Computed values

compound; symmetry; case; functional; remark; result
NbNiP; Pnma; r2SCAN structure, axes b < a < c; LAK + Boltzmann transport with a constant mean free path; "the same calculation in r2SCAN missed its lab check; the mean Hall coefficient's sign depends on the scattering that is assumed"; "ordinary low-field Hall coefficient RH for B ∥ a at 295 K (negative for electrons) 16.5 ×10⁻¹⁰ m³/C; ordinary RH at 295 K (H ∥ b, low-field limit, negative if electron-like) 18.6 ×10⁻¹⁰ m³/C; weak-field ordinary Hall constant at 295 K for a c-axis field (positive if hole-like) -22.5 ×10⁻¹⁰ m³/C; orientation-averaged normal Hall coefficient at 295 K (low field, negative for n-type conduction) 4.20 ×10⁻¹⁰ m³/C"
amorphous InGaZnO₄; -; "O atom (bonded to 2 In and 2 Ga; to 1 In and 2 Ga without the defect; 3.62 Å from the defect) at an O vacancy (charge +2; the missing O was bonded to 2 Ga and 1 Zn; nearest metals Zn at 1.6 Å, Ga at 2.3 Å, Ga at 2.3 Å, Ga at 2.6 Å and Ga at 3.2 Å)"; r2SCAN; "not checked against measurements; a learned potential made the glass; without the cell's charged background, about 0.2 eV higher per unit of positive charge; with the core hole its sign may differ"; "initial-state O 1s core-level shift (CLS) from the mean O binding energy in the defect-free film 0.58 eV; change in the atom's initial-state O 1s binding energy on introducing the defect 0.52 eV"
an isolated pair of neutral O and Rb atoms; -; lowest electronic state found, classical scattering by the repulsive part of the potential, O striking Rb at rest, by laboratory energy; scalar-relativistic r2SCAN; not checked against measurements; "cross-section for nuclear stopping at an energy of 119 eV 82.7 eV Å²; cross-section for nuclear stopping at an energy of 356 eV 150 eV Å²; cross-section for nuclear stopping at an energy of 1187 eV 239 eV Å²; cross-section for nuclear stopping at an energy of 3562 eV 317 eV Å²"
alpha-quartz SiO₂; P3₂21, no. 154; interstitial Au (Auᵢ), overall spin moment 1 μB when the defect charge is +2, 0 μB when it is +1; r2SCAN; "one charge would lose its carrier to a band; from an extrapolated curve; such barriers missed their lab check, and real ones can be far lower"; Marcus barrier for valence-band hole capture by the +1 charge state 0.26 eV
Cl-terminated Si₀.₅Ge₀.₅(100)-(2×1) surface with one Cl per dimer atom; -; "etch step (*Ge)GeCl3 + Cl(g) → *Ge• + GeCl4(g) (Cl• breaking the last Ge-Ge back bond; once the site has reacted with 2 Cl2), Ge site starting with three Ge–Cl bonds (2.17, 2.17, 2.18 Å) and one Ge–Ge bond (2.57 Å), 1.22 nm² periodic cell"; RPBE//r2SCAN+rVV10; "r2SCAN+rVV10 missed its lab check on barriers; a lower path may exist; includes the strain of a crowded layer; one random arrangement of the alloy; semilocal DFT tends to lower or remove radicals' barriers; without the halogen atom's spin-orbit coupling"; apparent activation barrier relative to the separated reactants 0.28 eV
amorphous Al2O3 with 7.2 OH per nm²; -; "reaction O-H* + MoOCl4 → O-MoOCl3* + HCl at a full inhibitor layer of ethanol (bound by EtOH + OH* → C2H5O* + H2O; 5.4 per nm²), 1.11 nm² cell"; HSE06-D3(BJ)//r2SCAN+rVV10; "not checked against measurements; one patch of a glass that a learned potential made; the slab has a lower form"; reaction energy from the separated reactants to the adsorbed products -0.82 eV
wurtzite-structured AlN(0001) thin film with zirconium (0001) top and bottom electrodes shorted together; -; 8 cation planes thick, hcp Zr strained to fit the film, single domain; PBEsol on r2SCAN+rVV10 geometries; "not checked against measurements; an electrode reconstructed; an interface reacted"; Ez in the film (+z along the out-of-plane polarization) 2.6 MV/cm
4H-SiC with a nitrided SiO₂ dielectric on its polar faces; -; "Si atom (bonded to 2 O at 1.61 to 1.82 Å and 2 N at 1.71 to 1.73 Å; 2.4 Å from the defect's centre; 1.6 Å into the amorphous SiO2 from the interface at the Si face (0001) of 4H-SiC) at an O vacancy (charge +2; 3.0 Å into the amorphous SiO2 from the interface at the Si face (0001) of 4H-SiC) in a stack"; r2SCAN ΔSCF on HSE06 geometries; "atoms' shifts narrowly missed their lab check; one small model of the interface; the frozen core made Si's shifts 12% too large in test molecules; includes this model's interface dipole"; Si 2p core-level shift relative to the mean binding energy inside defect-free 4H-SiC 3.79 eV
gaseous Au(PF3); -; name: (trifluorophosphine)gold; ωB97M-V//ωB97X-D3(BJ); not checked against measurements; "vertical ionisation energy (VIE) 7.31 eV; AIE 7.12 eV; vertical EA 0.92 eV; electron affinity E(optimized neutral) − E(optimized anion) 1.90 eV"
gaseous SiH2F2⁺; -; doublet, cation of: difluorosilane; ωB97X-D3(BJ); -; "q_Hirshfeld(Si) 0.85 e; least positive hydrogen partial atomic charge (Hirshfeld) 0.07 e; maximum Hirshfeld atomic charge q_max(H) 0.26 e; Hirshfeld charge on each F atom -0.08 e; Hirshfeld spin density on Si 0.23; minimum H atomic spin population (Hirshfeld) 0.07"
amorphous In-Ga-Zn-O (In:Ga:Zn = 5:1:6); -; "Ga atom (neighbours O at 1.84, 1.88 and 1.89 Å; H at 1.64 Å; nearest metal Zn at 3.08 Å; 1.64 Å from the defect) at an O vacancy holding one H (charge +1; as H on metal; the missing O was bonded to 1 In, 1 Ga and 1 Zn; nearest metals Ga at 1.8 Å, Zn at 2.0 Å, In at 2.5 Å, Zn at 3.3 Å and In at 3.8 Å)"; HSE06 ΔSCF on r2SCAN geometries; "not checked against measurements; a learned potential made the glass; without the cell's charged background, about 0.2 eV higher per unit of positive charge"; core-electron binding energy shift ΔCEBE of Ga 2p from the Ga mean in the defect-free film 0.54 eV
clean W(110) vs. a-Si₃N₄, σ(NH₂) = 4.3 nm⁻², σ(NH) = 4.3 nm⁻²; -; "initial uptake of tetrakis(dimethylamido)hafnium after the inhibitor hexamethyldisilazane (100 Pa; a full layer wherever it stays), gas-phase precursor at a pressure of 10 Pa"; transition-state theory on optB88-vdW//r2SCAN+rVV10 (no better than guessing on published processes); "r2SCAN+rVV10 missed its lab check on sticking probabilities; first steps on ideal surfaces, not a film's selectivity; one patch of a glass that a learned potential made; the slab has a lower form; this approach missed its lab check on selectivity"; "log10(R_W(110)/R_Si₃N₄) for uptake at 150 °C -8.8; log10(R_W(110)/R_Si₃N₄) for uptake at 250 °C -7.5; log10(R_W(110)/R_Si₃N₄) for uptake at 350 °C -6.3"
Co(CH2CHCH2)(CO)3 adsorbed on Si-terminated CoSi2(111); -; -; rev-vdW-DF2; an adsorbed state has a lower form, perhaps behind a barrier; "longest Co–C bond in the adsorbed species 2.11 Å; d_C–C of the adsorbed species 1.41 Å; C–O bond length in the adsorbate 1.15 Å"
interstitial H in amorphous In-Ga-Zn oxide (In:Ga:Zn = 2:2:1); -; -; DD-PBE0; "a learned potential made the glass; not checked against measurements; in r2SCAN it would probably ionise first at some sites"; σ(Ea,min) over sites for a single metal-to-metal H hop, q = -1 0.30 eV
BH₂OC(CH₃)(CHC(CH₃)(O))* on Ir(211); -; -; detailed balance with unit sticking on r2SCAN+rVV10//rev-vdW-DF2; "the same calculation in rev-vdW-DF2 missed its lab check on binding energies; a bond is so stretched that an adsorbate may be little more than its pieces; some starts fell apart, so it may be short-lived"; "base-10 logarithm of the desorption rate constant in s⁻¹ at 200 °C -16.5; base-10 logarithm of the desorption rate constant in s⁻¹ at 300 °C -10.5; base-10 logarithm of the desorption rate constant in s⁻¹ at 400 °C -6.3"
gas-phase protolysis MoH2Cp2 + HCOOH → MoH2(HCOO)Cp + CpH; -; -; PW6B95-D3(BJ)//ωB97X-D3(BJ); "the same calculation in ωB97M-V missed its lab check on transition metals' reaction enthalpies; a ground state's spin is unsure"; ΔH of reaction at 298 K 163.0 kJ mol⁻¹
amorphous HfO₂ with 6.7 OH/nm²; -; "reaction [C4H9S]* + HfCp(NMe2)3 → NMe2* + [C4H9S]Hf(C5H5)(NMe2)2 (HfCp(NMe2)3 = (cyclopentadienyl)tris(dimethylamido)hafnium) at a full inhibitor layer of butanethiol (bound by BuSH + OH* → C4H9S* + H2O; 3.3 per nm²), A = 1.19 nm² per cell"; r2SCAN+rVV10; "not checked against measurements; from a constrained structure, not a true saddle; one patch of a glass that a learned potential made"; "ΔETS (vs. separated reactants) 0.52 eV; activation energy Ea referenced to the adsorbed state 1.37 eV"
diamond cubic Si; Fd-3m; Au on Si's site next to B on Si's site, charge +1, spin 1/2, about C3v symmetry, nucleus: Si with 4 Si at 2.35 to 2.39 Å, 3.61 Å from the atom with the most spin, mean of 3 alike; PBEsol on HSE06 geometries; "sensitive to the k-mesh; the isotropic part lacks core polarization"; "²⁹Si isotropic hyperfine coupling constant -26.4 MHz; silicon-29 dipolar hyperfine coupling constant (A∥ − A_iso)/2 -5.47 MHz"
Al₃Zr₄; P6/mmm, no. 191; Al-on-Zr antisite defect (Al_Zr), Wyckoff site with 2 equivalent positions per conventional cell, point symmetry 6mm; PBEsol + dilute-defect thermodynamics with r2SCAN vibrations; not checked against measurements; "log₁₀ of the thermal-equilibrium defect concentration per lattice site at 400 °C at exact stoichiometry -10.6; log10 ceq (per lattice site) at 400 °C, Al-rich by 0.2 at.% -3.6; log10 ceq (per lattice site) at 400 °C, Zr-rich by 0.2 at.% -17.5"
tetragonal (P42/nmc) ZrO2 with Y on 6.25% of the cation sites and compensating vacancies on 1.56% of the O sites; -; clamped to the polar phase's (001) plane at +1% biaxial strain, in its own lowest orientation, one quasi-random Zr30Y2O63 cell; PBEsol; not checked against measurements; "smallest pseudocubic lattice constant 5.058 Å; intermediate pseudocubic lattice constant 5.116 Å; largest pseudocubic lattice parameter 5.318 Å"
ZnO:Hf (P6_3mc, N_Hf = 8.8×10²⁰ cm⁻³, substitutional on 2.08% of the Zn sublattice); -; periodic dopants in charge state q = 0, undoped lattice parameters from r2SCAN, w/o SOC; TASK on r2SCAN geometries; not checked against measurements; M_rms·V_cell for dopant scattering of electrons (q = 0.60 Å⁻¹, states 1.05 eV from Ec) 28 eV Å³
reaction [Ti(OH)₄(H₂O)₂] + C₃H₇NO₂ ⇌ [Ti(C₃H₆NO₂)(OH)₃(H₂O)] + 2 H₂O in aqueous solution; -; ligand, in any protonation state: L-alaninate; PBE0-D3(BJ)/SMD//B3LYP-D4 with no outer waters; not checked against measurements, and ωB97M-V/SMD's mean absolute error on binding constants is 8.1 log units; log_10 K (25 °C) 9.0
amorphous oxide of In and Zn in the atomic ratio 1:2; -; "Zn atom (neighbours O at 2.02, 2.04, 2.07, 2.11 and 2.13 Å; nearest metal Zn at 2.81 Å; 3.73 Å from the defect) at interstitial H (charge 0; as H on metal; nearest metals Zn at 1.7 Å, In at 2.1 Å, In at 2.5 Å, Zn at 2.9 Å and Zn at 3.0 Å)"; r2SCAN; "a learned potential made the glass; the structure isn't a minimum in HSE06; the isotropic part lacks core polarization; this form is never the stable one in HSE06"; "isotropic part of the ⁶⁷Zn hyperfine interaction -9.9 MHz; smallest-magnitude principal value of the ⁶⁷Zn hyperfine tensor -7.9 MHz; intermediate-magnitude ⁶⁷Zn A-tensor principal component -9.9 MHz; largest-magnitude principal value of the ⁶⁷Zn hyperfine tensor -11.9 MHz"
amorphous In-Ga-Zn oxide (In:Ga:Zn = 2:1:1); -; "In atom (neighbours O at 2.09, 2.10, 2.16, 2.18 and 2.25 Å; nearest metal In at 3.09 Å; 2.19 Å from the defect) at an O vacancy (charge +2; the missing O was bonded to 2 In and 1 Ga; nearest metals In at 2.2 Å, Ga at 2.9 Å, Zn at 3.2 Å, In at 3.4 Å and Ga at 3.8 Å)"; r2SCAN; "such values missed their lab check, which had only other elements; a learned potential made the glass"; "C_Q (e²qQ/h) of ¹¹⁵In 278 MHz; EFG asymmetry parameter η 0.21"
gaseous SiH2(NMe2)⁺; -; singlet, cation of: (dimethylamido)dihydridosilicon; ωB97X-D3(BJ); -; "q_Hirshfeld(Si) 0.70 e; Hirshfeld net atomic charge of each hydrogen atom bonded only to the central silicon atom 0.01 e; net Hirshfeld charge on the dimethylamide ligand 0.27 e"
gas-phase dissociative ionization e⁻ + CH2=C=CH2 → CH2C≡CH + H⁺ + 2 e⁻; -; parent molecule: allene; B2GP-PLYP-D3(BJ)//ωB97X-D3(BJ); this method's mean absolute error is over its lab check's limit; Eth (thermochemical, 0 K) 17.34 eV
amorphous In-Ga-Zn oxide (In:Ga:Zn = 1:1:2); -; "In atom (bonded to 5 O; 3.34 Å from the defect) at an O vacancy holding one H (charge -1; as H on metal; the missing O was bonded to 1 Ga and 2 Zn; nearest metals Zn at 1.6 Å, Zn at 1.9 Å, Ga at 2.0 Å, Zn at 2.9 Å and Ga at 3.3 Å)"; r2SCAN; "such values missed their lab check, which had only other elements; a learned potential made the glass; it may ionize in a larger cell; metals trap two of the electrons, and in HSE06 such forms are almost never as stable as charge +1"; "C_Q (e²qQ/h) of ¹¹⁵In -304 MHz; EFG asymmetry parameter η 0.21"
Hg₃Li; P6₃/mmc, no. 194; at the r2SCAN equilibrium geometry; HSE06 + Boltzmann transport with a constant mean free path; the same calculation in r2SCAN missed its lab check; "ordinary low-field Hall coefficient RH for B ∥ a at 295 K (negative for electrons) -1.08 ×10⁻¹⁰ m³/C; weak-field ordinary Hall constant at 295 K for a c-axis field (positive if hole-like) 0.343 ×10⁻¹⁰ m³/C; orientation-averaged normal Hall coefficient at 295 K (low field, negative for n-type conduction) -0.604 ×10⁻¹⁰ m³/C"
surface decomposition of WOCl₂* to WOCl* + Cl* on the Si termination of tetragonal-phase WSi₂(112); -; -; r2SCAN+rVV10//rev-vdW-DF2; the same calculation in rev-vdW-DF2 missed its lab check; activation energy from the adsorbed reactant 0.10 eV
splitting of SiF₃–CH₃ (a cluster mimicking low-k organosilica) at the Si–C bond by OH⁻ under aqueous conditions; -; associative pathway, 2 additional explicit waters, etchant concentration 1 mol/L; ωB97M-V/SMD//B3LYP-D4; this method missed its lab check; "electronic energy change on forming the reactant complex from the isolated reactants -14.9 kJ mol⁻¹; ΔEel(separated reactants → TS1, Si–O formation + H transfer) -14.0 kJ mol⁻¹; electronic energy of INT (adduct) relative to infinitely separated reactants -124.0 kJ mol⁻¹; electronic energy of the second transition state relative to the separated reactants (Si-O forms, Si-C breaks and H transfer) 23.9 kJ/mol; electronic energy of the post-reactive complex measured from the reactants at infinite separation -219.7 kJ mol⁻¹"
wurtzite Al0.67Sc0.33N with Lu on 16.7% of the cation sites; -; stress-free, one quasi-random Al24Sc16Lu8N48 cell; r2SCAN+rVV10; -; "mean Al charge state from Bader partitioning, positive for electron loss 2.49 e; mean Sc charge state from Bader partitioning, positive for electron loss 1.88 e; mean Lu charge state from Bader partitioning, positive for electron loss 1.93 e; mean N charge state from Bader partitioning, positive for electron loss -2.19 e"
β-Si₃N₄(0001) with 6.0 NH₂/nm² and 6.0 NH/nm²; -; "band of the Si-N stretch of NH2 bonded to Si (mixed with the motion of the slab's own bonds; 3 modes per cell) at the reacting site before the step N-H* + Hf(OMe)4 → N-Hf(OMe)3* + MeOH, in-plane cell area of 1.5 nm²"; rev-vdW-DF2; such values missed their lab check in r2SCAN+rVV10; intensity-weighted mean harmonic frequency 811 cm-1